Rh2InSn (I4/mmm, #139), (100) surface plane, 4.4 Å thin film
functional: DFT (r2SCAN)
vacuum work function: 4.54 eV